Calculated properties

crystal; space group; system; method; remark; result
monoclinic intermetallic Ca2AgCu2; No. 15; (010) surface, film thickness 5.6 Å; DFT-HSE06; doubtful; density of states within about 0.2 eV of the Fermi level 0.390 states/eV per atom
Cr2FeAl; F-43m; (110) surface, 6.0 Å film; WC; doubtful; "density of states within about 0.2 eV of the Fermi level 0.919 states/eV per atom; spin polarisation near the Fermi level -23.26 %; largest spin moment on one atom 2.678 μB"
cubic intermetallic W3Cr; No. 225; (110) surface, film thickness 4.4 Å; r2SCAN+rVV10; doubtful; density of states within about 0.2 eV of the Fermi level 0.943 states/eV per atom
tetragonal tantalum niobium carbide TaNb2C3; No. 129; (100) surface, film thickness 9.4 Å; r2SCAN+SOC; -; density of states within about 0.2 eV of the Fermi level 0.308 states/eV per atom
intermetallic HfAl; -; (110) slab, thickness of about 12 Å, with substitution of the outermost Hf by Ti; rev-vdW-DF2; -; density of states within about 0.2 eV of the Fermi level 1.029 states/eV per atom
AuAl; P4/nmm; (001) surface, 21.0 Å film; DFT (LDA); -; density of states within about 0.2 eV of the Fermi level 0.255 states/eV per atom
RhPd3As8; R-3; (0001) surface, 6.9 Å film; r2SCAN-L; doubtful: the cells may differ in a second way, such as a distortion that only some of them made, so their differences needn't come from the stated change; density of states within about 0.2 eV of the Fermi level 0.501 states/eV per atom
hexagonal intermetallic TiAgIn; No. 194; (11-20) surface, film thickness 9.3 Å; DFT-HSE06; -; density of states within about 0.2 eV of the Fermi level 0.710 states/eV per atom